Calculated properties

## a-HfO2 functionalized with OH at 6.7 groups/nm², surface Hf atom (bonded to 6 O, and to Cl of the adsorbate; 1.3 Å below the adsorbate-free surface's top heavy atom) beside reacted SiMe2Cl2 (split into C2H6ClSi (on O) and Cl (on Hf)), coverage 0.84 per nm²
PBEsol ΔSCF on r2SCAN+rVV10 geometries results
remark: its lab check passed, but had no case like this; one small patch, and a learned potential made the glass; other products may be lower; less sure for a transition metal in a compound
core-level Hf 4f7/2 binding-energy shift (relative to the substrate's own line): 0.80 eV